Computed values

Formula	Space group	Functional	Remark	Result
SrHfO2F2	#160	PBEsol	doubtful: it includes the strain energy of another functional's geometry	E_form -3.60 eV atom⁻¹
NbAl5	#167	PET-OMat-S (machine-learned potential)	-	K0 105 GPa